Calculated properties

the Σ75 52.2° asymmetric (3 -4 0)/(2 -11 10) GB in fcc Rh with segregated Cl (lowest arrangement found, 3.69 solute atoms per nm²) was studied in RPBE (remark: not checked against measurements; the solute changed the boundary's structure), where its E_seg relative to the most stable site in bulk Rh, averaged per solute atom (negative if bound) equals -2.38 eV.